| Crystal | Symmetry | Theory | Result |
|---|---|---|---|
| La4RuAg2 | C2/m | r²SCAN | resistivity–mean free path product along the worst axis 26.6 ×10⁻¹⁶ Ω m² |
| Y2Rh5Ga2Sb | P4/mbm | r²SCAN | bulk modulus B 155 GPa |
| Ca4YPd5 | P4/mmm | r²SCAN | imaginary dielectric function ε_2 (interband only) at 3 eV 5.2; imaginary dielectric function ε_2 (interband only) at 5 eV 4.6 |
| CsBiMgI6 | P312 | r2SCAN + spin-orbit coupling | r2SCAN band gap with spin-orbit coupling 2.10 eV |
| CaSnN2 | R-3m | r²SCAN | C11 314 GPa; C12 101 GPa; C13 71.6 GPa; C33 309 GPa; C44 94.2 GPa; C14 -18.0 GPa |
| K3Cr2UTe6 | C2/m | r2SCAN+rVV10 | absolute value of the spin moment μ_S at the Cr site (SOC included) 3.43 μB; absolute value of the spin moment μ_S at the U site (SOC included) 2.34 μB; total spin magnetization with SOC 8.92 μB per formula unit |
| TaNSe | R-3m | r2SCAN+rVV10 | bulk modulus B 65 GPa |
| BaGeV2O8 | C2/m | r²SCAN | average Bader charge of Ba 1.70 e; average Bader charge of Ge 2.63 e; average Bader charge of V 2.28 e; average Bader charge of O -1.11 e |
| Th2NBr3 | C2/m | r2SCAN+rVV10 shifted to the HSE06 gap | calculated absorption edge offset above E_g 0.08 eV; E_onset (direct absorption, α = 10/μm) 0.94 eV; 589 nm absorption coefficient due to k-conserving transitions 17 per μm; maximum theoretical PV efficiency for a 0.5-micrometer-thick absorber (direct absorption only) 23.3 % |
| Ba3CrNb2O9 | P-3m1 | r2SCAN+U | bulk modulus B 174 GPa |
| Zr4Mo2In3C3 | C2/c | r²SCAN | n(In 5p) per atom summed over filled states 2.2; In 5p-band center vs. E_F (occupied states) -3.02 eV; n(C 2p) per atom summed over filled states 3.2; C 2p-band center vs. E_F (occupied states) -4.25 eV |
| La3Co2B2N3 | I4/mmm | r²SCAN | N(E_F) 0.23 per eV per atom |